Formula  Symmetry  Functional  Remark  net magnetization [μB/atom]
orthorhombic RuLa4N5  Immm, orthorhombic  r²SCAN+rVV10  -  0.08
rhombohedral Lu4Sr3O9  R32, rhombohedral  r²SCAN  -  0.00
K3Co8Te8  P4/mmm  r²SCAN  the magnetic order is undecided  0.00
tetragonal NiSmB4  I4/mmm, tetragonal  r²SCAN  4f moments left out  0.00